DFT results

An O atom (bonded to 1 In, 1 Ga and 1 Zn at 1.86 to 2.15 Å) in amorphous multicomponent oxide with In, Ga and Zn cations in a mole ratio of 2:1:1 (no defects, quench #8) was studied in HSE06 on r2SCAN geometries (remark: such values missed their lab check; a learned potential made the glass; the sign means little, as η is near 1), where its C_Q(¹⁷O) equals 5.77 MHz.
Within DD-r2SCAN, Ca on Y's site next to Si on Y's site in cubic Y2O3 in Ia-3 (in its lowest form at each charge) (remark: not checked against measurements) is found to have a defect relaxation volume in charge state +1 at EF = E_VBM of -8.9 Å3 and a relaxation volume for q = +1, EF at the CBM of -4.2 Å3.
Within DFT-r2SCAN, vanadium-doped SiGe (F-43m) with a dopant concentration of 7.3×10²⁰ atoms/cm³ (3.12% of the germanium replaced) (atomically ordered alloy, neutral dopants on a regular lattice, r2SCAN cell of the dopant-free crystal, SOC off) (remark: not checked against measurements) is found to have a mean position of the majority-spin V d resonance in the conduction band with respect to the valence band top of 1.26 eV, an E_min(V d, majority spin, CB) − E_VBM of 0.91 eV, a top of the V d level in the majority-spin channel of the conduction band above the valence band maximum of 1.61 eV, a percent occupancy of the majority-spin V d resonant level in the conduction band of 0.0 % and a localization on V of the majority-spin V d level in the CB of 46 %.
Pt on Si's site near the interface of pseudomorphic Si0.75Ge0.25 on Si(001) (1.9 Å into the Si from interface 1, at a site bonded to 4 Si) was studied in HISS (remark: one site in one model), where its Et − Ev (+1/0), Si0.75Ge0.25 equals 0.12 eV and its Et − Ev (0/-1), Si0.75Ge0.25 equals 0.76 eV.
an intermediate of the gas-phase ligand exchange PtF6 + SiH3N(CH3)2 → Pt(N(CH3)2)F5 + SiH3F (triplet, whose only reacting bonds are the old Pt-F and the new Si-F) was studied in ωB97X-D3(BJ), where its net spin population (α − β) on the first reactant moiety equals 0.19.
Within ωB97M-V//r2SCAN+rVV10, the reaction O-H* + ZrBr4 → O-ZrBr3* + HBr (first ligand exchange) on hydroxylated ZrO2 (monoclinic) (-111), 4.5 bridging OH/nm^2 (periodic surface cell, 1.33 nm²) (remark: r2SCAN+rVV10 missed its lab check on barriers) is found to have an activation energy from the adsorbed state of 0.91 eV, an ETS − E(separated reactants) of -2.51 eV, an Eb,rev from an intermediate state of 1.13 eV and an overall energy barrier including desorption (largest rise from any state to a later one) of 1.42 eV.
a 6-atom platinum cluster on oxygen-covered W(110) (1/2 monolayer, three-fold hollows, 2×1) was studied in r2SCAN+rVV10 (remark: this method missed its lab check; reactions weren't searched for, so a lower one may exist), where its energy difference E(surface bonds broken) − E(lowest intact form) equals -4.63 eV.
Within r2SCAN ΔSCF on r2SCAN+rVV10 geometries, a C atom (bonded to 3 H and C; one of 9 alike) of intact adsorbed Ta(NtBu)(NEt2)3 on a-Al2O3 with OH coverage of 7.2 nm⁻² (θ = 0.45 nm⁻²) (remark: not checked against measurements; one small patch, and a learned potential made the glass; the surface is metastable, as it has a lower form; at best metastable, as a reacted form is lower) is found to have a core-level C 1s binding-energy shift (relative to C bonded to 3 H and C in gaseous Ta(NtBu)(NEt2)3, a mean over 9 such atoms) of -0.46 eV, an initial-state part of the C 1s shift (relative to C bonded to 3 H and C in gaseous Ta(NtBu)(NEt2)3, a mean over 9 such atoms) of 0.02 eV and a final-state (screening) part of the C 1s shift (relative to C bonded to 3 H and C in gaseous Ta(NtBu)(NEt2)3, a mean over 9 such atoms) of -0.48 eV.